Computed values

## gas-phase dissociation GeMeCl3⁺ → GeCl3⁺ + CH3
ωB97M-V//ωB97X-D3(BJ) results
remark: not checked against measurements
dissociation energy (T = 0 K): 1.11 eV

## the gas-phase dissociation Rh(hfac)(CO)⁻ → Rh(CO) + hfac⁻, hfac: hexafluoroacetylacetonato
ωB97M-V//ωB97X-D3(BJ) results
remark: not checked against measurements
dissociation energy (T = 0 K): 1.84 eV

## the gas-phase dissociation SiCl2(SMe2)⁺ → SiCl2⁺ + Me2S
ωB97M-V//ωB97X-D3(BJ) results
remark: not checked against measurements
dissociation energy (T = 0 K): 2.65 eV

## gas-phase reaction ZrO(OH)2⁻ → ZrO(OH) + OH⁻
ωB97M-V//ωB97X-D3(BJ) results
remark: not checked against measurements
dissociation energy (T = 0 K): 4.61 eV

## gas-phase dissociation Al(C5Me5)Me2⁻ (rearranged) → AlMe2 + C5Me5⁻
ωB97M-V//ωB97X-D3(BJ) results
remark: not checked against measurements; the ion is at best metastable
dissociation energy (T = 0 K): 1.78 eV

## gas-phase dissociation ZrMe3⁺ → ZrMe2 + CH3⁺
ωB97M-V//ωB97X-D3(BJ) results
remark: not checked against measurements; a ground state's spin is unsure
dissociation energy (T = 0 K): 6.68 eV

## the gas-phase dissociation IrMeF⁺ (rearranged) → IrMe⁺ + F
ωB97M-V//ωB97X-D3(BJ) results
remark: not checked against measurements
dissociation energy (T = 0 K): 3.67 eV

## the gas-phase dissociation SnMe3(CF3)⁺ → SnMe2(CF3)⁺ + CH3
ωB97M-V//ωB97X-D3(BJ) results
remark: not checked against measurements
dissociation energy (T = 0 K): 1.09 eV